Computed values

When Cl trapped at a vacancy of C in TiC (space group Fm-3m) is calculated with RPBE on rescaled r2SCAN geometries (remark: not checked against measurements; the lowest interstitial has a host atom off its site, which may take a high barrier to reach), the log10 of the vacancies per host atom needed to trap half of the Cl (100 °C) is -46.1, the log10 of the vacancies per host atom needed to trap half of the Cl (400 °C) is -24.9 and the log10 of the vacancies per host atom needed to trap half of the Cl (800 °C) is -15.1.

We ran DFT-HSE06 on Pd on Si's site in beta-Si3N4 (space group P63/m) (charge +1, spin 1/2, about Cs symmetry) and found that its net spin on all the N atoms is 0.64 electrons, its net spin on all the Pd atoms is 0.34 electrons and its net spin on all the Si atoms is 0.03 electrons.

We ran DD-PBE0 on HSE06 geometries on Ge$_\text{La}$-V$_\text{La}$ in A-type La$_2$O$_3$ (charge -1, spin 1/2, about C1 symmetry, nucleus: La with 7 O at 2.35 to 2.69 Å, 2.69 Å from the atom with the most spin) (remark: this charge is never the stable one) and found that its net spin on the atom (in its Voronoi cell) is -0.005 electrons.

We ran LAK with a full core hole on r2SCAN geometries on an O atom (neighbours Ga at 1.85 Å (which has 4 O), Ga at 1.92 Å (4 O), Zn at 1.95 Å (3 O); 1.98 Å from the defect) at an O vacancy (charge +2; the missing O was bonded to 2 Ga and 1 Zn; nearest metals Ga at 2.3 Å, Zn at 2.3 Å, Ga at 2.4 Å, Ga at 3.1 Å and Ga at 3.4 Å) in amorphous GaZnO_x (Ga/Zn = 2/1) (broadened by 1 eV, energy scale aligned to the experimental peak of ZnO) (remark: such values missed their lab check; a learned potential made the glass) and found that its onset of the O K-edge absorption (where the cross-section reaches 0.25 Mb) is 532.36 eV, its centroid of the O K-edge absorption (over 528 to 548 eV) is 538.44 eV, its peak energy of the O K-edge absorption (1st of 4 peaks) is 534.1 eV, its peak energy of the O K-edge absorption (2nd of 4 peaks) is 536.7 eV, its peak energy of the O K-edge absorption (3rd of 4 peaks) is 539.3 eV and its peak energy of the O K-edge absorption (4th of 4 peaks) is 544.6 eV.

We ran PBEsol on HSE06 geometries on Se$_\text{Si}$-Se$_\text{Si}$ in c-Si (S = 1/2 center, net charge +1, point symmetry ~D3d) (remark: probably depends on the cell's size; sensitive to the k-mesh) and found that its net spin on all the Se atoms is 0.04 electrons and its net spin on all the Si atoms is 0.96 electrons.

We ran r2SCAN+rVV10 on the band of the N-H stretch of weakly hydrogen-bonded NH bonded to three Ga (one mode per cell) at the reacting site after the step N-H* + SiMe3(NMe2) → N-SiMe3* + HNMe2 on (10$\bar{1}$0) surface of GaN with one NH$_2$ group bonded to each outermost gallium and one hydrogen atom to each outermost nitrogen (computational cell 1.0 nm² in area) (remark: the product may have lower forms) and found that its harmonic wavenumber is 3399 cm-1 and its harmonic wavenumber with D in place of H is 2483 cm-1.

We ran ωB97M-V//ωB97X-D3(BJ) on the gas-phase dissociative ionization e⁻ + Sc(NH2)(NEtMe)2 → Sc(NH2)(NEtMe) + NEtMe⁺ (rearranged) + 2 e⁻ (remark: not checked against measurements) and found that its thermochemical threshold energy at 0 K is 8.92 eV.

We ran r2SCAN+rVV10 on the reaction Zn-O + H2 → Zn-H + H-O of one molecule with one Zn-O bond in a-InGaZnO$_4$ (site: one bond selected for low TS energy, length: 2.05 Å, attacked Zn neighbours: 4 O, leaving O neighbours: 2 Ga + 2 Zn, angles to the bond at O: 99°, 113°, 126°) (remark: this method missed its lab check on reaction energies; a learned potential made the glass; other bonds change too; the search is unsure in glasses with a metal; reducing the cations instead may be far more favourable) and found that its free energy of reaction (each gas at 1 bar, 25 °C) is 1.04 eV, its free energy of reaction (each gas at 1 bar, 400 °C) is 1.52 eV and its free energy of reaction (each gas at 1 bar, 900 °C) is 2.16 eV.

When Ni(CO)$_4$* → Ni(CO)$_3$* + CO* on the (110) face of NiAl, Al/Ni-terminated, with 4.3 CO nm⁻² preadsorbed (slab area 0.94 × 10⁻¹⁴ cm² per cell) is calculated with harmonic transition-state theory on rev-vdW-DF2 (remark: this method missed its lab check on clean surfaces' barriers; any barrier to entering the layer is left out; may be too fast, as any rise to the separated fragments isn't counted), the log10 of the reaction probability per collision from the gas (300 °C, if the layer doesn't block it) is 0.0.

When N$_2$H$_4$(ads) → 2 NH$_2$(ads) on Ru(0001) with 5.9 preadsorbed Cl atoms per nm² (slab area 1.02 × 10⁻¹⁴ cm² per cell) is calculated with r2SCAN+rVV10//rev-vdW-DF2 (remark: the same calculation in rev-vdW-DF2 missed its lab check on clean surfaces' barriers; any barrier to entering the layer is left out), the energy of the transition state relative to the gas-phase reactant is -1.41 eV.

When a Ga atom (neighbours O at 1.82, 1.95, 2.05 and 2.18 Å; H at 1.54 Å; nearest metal Ga at 2.74 Å; 1.54 Å from the defect) at an O vacancy holding one H (charge -1; as H on metal; the missing O was bonded to 1 In and 2 Ga; nearest metals Ga at 1.5 Å, In at 1.6 Å, Ga at 2.3 Å, Ga at 3.3 Å and In at 3.4 Å) in amorphous InGaO_x (In/Ga = 1/2) is calculated with HSE06 on r2SCAN geometries (remark: such values missed their lab check; a learned potential made the glass; metals trap two of the electrons, and in HSE06 such forms are almost never as stable as charge +1), the quadrupole coupling C_Q of ⁷¹Ga is -34.2 MHz and the field-gradient asymmetry η is 0.43.

We ran ωB97X-D3(BJ) on the gas-phase protolysis HfF4 + CH3CH2OH → Hf(CH3CH2O)F3 + HF and found that its Hf-O distance (new bond in the first product) is 1.90 Å, its Hf-O Mayer bond order (new bond in the first product) is 1.06, its Hirshfeld charge on the Hf in the first product is 0.99 e, its H-F distance (new bond in the second product) is 0.93 Å and its H-F Mayer bond order (new bond in the second product) is 0.97.

When Si–Si bond breaking by F⁻ attack on SiF$_3$-SiH(SiH$_3$)$_2$ in water (cluster model for Si) (with 3 extra explicit water molecules and 1 M etchant, via an associative route) is calculated with DLPNO-CCSD(T)/CBS//B3LYP-D4 plus ωB97M-V/SMD solvation (remark: this method missed its lab check; no saddle was found, so a constrained structure stands in for it), the Gibbs energy of the first transition state relative to the separated reactants (Si-F forms, 25 °C) is 33.1 kJ/mol.

When the aqueous-phase reaction of HF with SiH$_2$(SiH$_3$)-SiH$_3$ (Si cluster model) that breaks the Si-Si bond (with 1 more explicit water and 1 M etchant, adduct-forming associative path) is calculated with ωB97M-V/SMD//B3LYP-D4 (remark: this method missed its lab check), the Gibbs energy barrier at 25 °C (largest rise from the reactants or any minimum reached first) is 149.2 kJ/mol, the log10 of the Eyring rate per bond in s⁻¹ (25 °C, 1 mol/L of etchant) is -13.3 and the log10 of the second-order Eyring rate constant per bond in L mol⁻¹ s⁻¹ (25 °C, dilute limit) is -13.3.

When the reaction Al(CF3COO)2* + F* + CF3COOH(g) → Al(CF3COO)3* + HF(g) at a top Al atom (originally bonded to 3 O and 3 F) on fluorinated alpha-Al$_2$O$_3$(0001), 15.3 F/nm² (periodic surface cell, 1.37 nm² in area) is calculated with RPBE//r2SCAN+rVV10 (remark: not checked against measurements; a state may be metastable), the reaction energy of the ligand's uptake is 0.04 eV.

When the reaction Ir(C2H4)2(acac)* → Ir(CH3C(O)CHC(CH2)O)(C2H4)2* + H* on Ir(100) (acac: acetylacetonate) is calculated with harmonic transition-state theory on optB88-vdW//rev-vdW-DF2 (remark: the same calculation in rev-vdW-DF2 missed its lab check on barriers; it probably has a faster way to split), the log10 of the forward rate constant in s⁻¹ (200 °C) is 6.8, the log10 of the forward rate constant in s⁻¹ (300 °C) is 7.9, the log10 of the forward rate constant in s⁻¹ (400 °C) is 8.6 and the log10 of the reaction probability per collision from the gas (300 °C) is 0.0.

We ran r2SCAN + T-matrix and Boltzmann transport on interstitial N in zinc-blende InP (space group F-43m) (neutral, 1 unpaired electron, 1e20 defects/cm³) (remark: this method missed its lab check; leaves out scattering by the defect's spin or reorientation; rough, as an atom is too loosely held to be harmonic) and found that its mean phonon-defect scattering rate from the force-constant change alone (0.5 THz) is 0.084 ns⁻¹, its mean phonon-defect scattering rate from the force-constant change alone (1 THz) is 2.6 ns⁻¹, its mean phonon-defect scattering rate from the force-constant change alone (1.5 THz) is 82 ns⁻¹, its mean phonon-defect scattering rate from the force-constant change alone (2 THz) is 50 ns⁻¹ and its mean phonon-defect scattering rate from the force-constant change alone (3 THz) is 52 ns⁻¹.

When the reaction Si-Si + H2 → Si-H + H-Si of one molecule with one Si-Si bond in amorphous Si$_{44}$O$_{66}$ cell representing SiOₓ at x = 1.5 (at one 2.41 Å bond picked as typical, with the attacked Si bonded to 4 Si, and the leaving Si to 2 O and 2 Si at angles of 102°, 110° and 118° to the bond) is calculated with r2SCAN on r2SCAN+rVV10 geometries (remark: not checked against measurements; the glass is a bond-switching model), the energy of the molecule beside the bond before it reacts (relative to the free gas and the empty glass) is -0.05 eV.

We ran r2SCAN+rVV10 on an isolated W adatom on Cu(100) with 25% Au in the top layer (remark: this method missed its lab check on metal adatoms; a lower site may have been missed; the adatom is metastable, as it's lower once it enters or rearranges the surface; the adatom is partly embedded, or the surface buckles under it; functionals disagree on its spin; the added element's arrangement is assumed) and found that its adsorption energy from the free atom (negative if bound) is -3.465 eV.

When PtAl$_2$ (space group Fm$\bar{3}$m, #225) (fluorite phase, (001)[110] shear deformation with the remaining strain components free to relax) is calculated with DFT-r2SCAN, the strain energy (at 1.4% shear strain) is 0.5 meV/atom, the strain energy (at 3.5% shear strain) is 3.2 meV/atom and the strain energy (at 7% shear strain) is 12.7 meV/atom.

We ran PBEsol on HSE06 geometries on O$_\text{N}$-Ti$_\text{Al}$ in wurtzite AlN (charge +1, spin 1/2, about Cs symmetry, nucleus: Al with 4 N at 1.87 to 1.90 Å, 3.16 Å from the atom with the most spin, mean of 2 alike) (remark: the isotropic part lacks core polarization) and found that its isotropic ²⁷Al hyperfine coupling a is 13.9 MHz and its axial ²⁷Al hyperfine coupling b (A∥ = a + 2b) is 1.06 MHz.

We ran binary-encounter-Bethe (BEB) theory on G0W0 levels//ωB97X-D3(BJ) on gaseous MgCl(NH2) (name: amidochloromagnesium) (remark: this method missed its lab check) and found that its peak total electron-impact ionization cross section is 9.25 Å².

We ran rev-vdW-DF2 on the band of the skeletal bend at N bonded to two C and two Mo (mixed with the rock of CH3 bonded to N; symmetric Mo-N stretch of N bonded to two C and two Mo; one mode per cell) at the reacting site before the step NMe2* → MeN=CH2* + H* (earlier: NMe2 is adsorbed alone) on adsorbate-free Mo(110) (computational cell 1.1 nm² in area) (remark: such values missed their lab check in r2SCAN+rVV10) and found that its harmonic wavenumber is 501 cm-1.

We ran DFT-HSE06 on interstitial Ta in CaF2 (space group Fm-3m) (in the lowest form on its migration path) (remark: not checked against measurements) and found that its relaxation volume (charge +2, Fermi level at the valence band top) is 20.8 Å³ and its relaxation volume (charge +2, Fermi level at the conduction band bottom) is 45.2 Å³.